Computed values

With r2SCAN, we obtain for KZnAs (#194) a mass per unit volume of 3.79 g/cm³, a ΔE vs. competing phases of -103 meV per atom and an energy of cohesion of 2.34 eV atom⁻¹.
With r2SCAN+rVV10, we obtain for CsLiHf2S5 (#12) a mass per unit volume of 4.93 g/cm³, a ΔE vs. competing phases of 7 meV per atom and an energy of cohesion of 5.25 eV atom⁻¹.